First-principles data

| Crystal | Space group | System | Theory | Remark | Result |
|---|---|---|---|---|---|
| LuAu2Si2 | I4/mmm | - | r2SCAN meta-GGA | - | volume 18.0 Å³ per atom |
| L12 Pd3Sn | Pm-3m | - | HSE06 hybrid DFT | - | calculated band gap 0.00 eV |
| strontium silver oxide SrAgO2 | P4/mmm | - | r2SCAN meta-GGA | - | resistivity from phonons at 300 K (in the basal plane) 9.873 μΩ cm; resistivity from phonons at 300 K (along c) 465.5 μΩ cm; electron-phonon coupling constant λ 0.244; electrons' mean free path at 300 K 15.33 nm |
| Hf2V2C3N | Pmmm | - | GGA-PBEsol | - | lowest optical phonon at the zone centre (negative if imaginary) 125.9 cm⁻¹ |
| CeTeH | P6_3/mmc | - | MACE-MPA-0 (machine-learned potential) | - | bulk modulus 57 GPa |
| magnesium cadmium mercury sulfide Mg3Cd2HgS6 | C2/m | - | GGA-PBEsol | - | electron effective mass 0.25 electron masses |
| calcium zinc silicide CaZnSi3 | I4mm | - | WC | - | formation energy -0.20 eV per atom |
| Zr2PtAu intermetallic | P4/mmm | - | PET-MAD-S 1.6 (machine-learned potential) | doubtful: it relaxed to a cell whose proportions differ from the given one's by over 8% | volume 19.2 Å³ per atom |
| Li4IClBr2 | I-4 | - | r²SCAN+D3(BJ)-ATM | - | highest zone-centre vibration of the computed cell 377.9 cm⁻¹; energy of mixing from Li2ClBr and Li2IBr in the I-42d structure 7.439 meV/atom |
| AuPO4 | C2/c | - | TASK | - | calculated smallest direct gap 2.310 eV |
| ZrOHI | R-3m | at 2 GPa | LDA (VWN) | - | calculated band gap 2.07 eV |
| wurtzite CdS | P6_3mc | +1% biaxial strain in the (11-20) plane | GGA-PBEsol | - | energy relative to the unstrained cell 1.229 meV/atom; mean in-plane stress, positive in tension 0.816 GPa |
| V2WRu intermetallic | Fm-3m | at 3 GPa | HSE06 hybrid DFT | - | calculated band gap 0.00 eV |
| magnesium cadmium chloride MgCd2Cl6 | C2/m | - | PET-OMat-S+D3(BJ) (machine-learned potential) | - | shear modulus (Hill average) 11.11 GPa; Young's modulus (Hill average) 28.48 GPa; Poisson's ratio (Hill average) 0.282 |
| molybdenum carbide MoC | Cmcm | at 12 GPa | PET-OMAD-S (machine-learned potential) | - | lowest optical phonon at the zone centre (negative if imaginary) 89.21 cm⁻¹ |
| In4P2AsSb | P3m1 | at 4 GPa | vdW-DF2 | without LO-TO splitting | highest zone-center phonon 302 cm⁻¹ |
| In4N3Sb | Pm | - | PET-OMat-S (machine-learned potential) | without LO-TO splitting | highest zone-center phonon 491 cm⁻¹ |
| P2O2S | P-3m1 | - | DFT-LDA | - | density of states within about 0.2 eV of the Fermi level 0.190 states/eV per atom |
| MgY2SiO6 | I4/m | - | r²SCAN+D3(BJ)-ATM | - | electron effective mass 0.65 electron masses |
| TaW2Mo intermetallic | Immm | at 8 GPa | HSE06 hybrid DFT | - | calculated band gap 0.00 eV |
| strontium hafnium oxide Sr2HfO4 | Pbam | -1.5% biaxial strain in the (001) plane | r²SCAN+D3(BJ)-ATM | - | volume 14.4 Å³ per atom |
| Ga3PSb2 | P3m1 | - | HSE06 hybrid DFT | - | volume 26.0 Å³ per atom |
| AgAuCdSiS4 | I-4 | - | r²SCAN+SOC | - | electron effective mass 0.18 electron masses |
| barium titanium tin oxide Ba3TiSn2O9 | P-3m1 | - | DD-r²SCANH | - | calculated smallest direct gap 5.451 eV |